Simulation summary

1. titanium-doped Zn₂SnO₄ (P₄₁₂₂) with Ti substituting on 3.12% of Zn sites (7.7×10²⁰ cm⁻³), periodic array of neutral dopants, site beside 6 O, at the undoped r2SCAN lattice, no spin-orbit coupling: r²SCAN (remark: not checked against measurements) Ti character at the bottom of the conduction band 0.6 %, difference in conduction band edge energy between spin channels (minority minus majority) 0.008 eV